When BeGe2P2 [P1] is calculated with r2SCAN+rVV10, the calculated E_gap is 0.80 eV. When W11O4N16 [Cm] is calculated with HSE06 hybrid DFT, the calculated E_gap is 0.91 eV. When ZnIr2W2O10 [P42/mnm] is calculated with B3LYP, the calculated E_gap is 2.13 eV. When YMnInO5 [Cm] is calculated with r2SCAN+U, the calculated E_gap is 1.69 eV. When orthorhombic Li5MgMnN4 [Pmmn, orthorhombic] is calculated with r2SCANh, the calculated E_gap is 1.61 eV. We ran r2SCAN+rVV10 on triclinic KZnC13NF4 [P1, triclinic] (treated as non-magnetic) and found that its calculated E_gap is 0.36 eV. When tetragonal Ba2ThZr4N8 [I4mm, tetragonal] is calculated with HSE06 hybrid DFT, the calculated E_gap is 0.41 eV. We ran r2SCAN meta-GGA on rhombohedral Ga3O4 [R-3m, rhombohedral] and found that its calculated E_gap is 0.00 eV.